Computed values

Calculations on V3NbO10 [Amm2] with PET-OMat-S (machine-learned potential) yield a mean atomic volume of 15 Å³/atom.

With GGA-PBE, we obtain for Si-site As (AsSi) (site 3 of 6) in MoPt₄Si₆Ta [No. 6] (1 in 12) a ΔE_sub of 0.9 eV.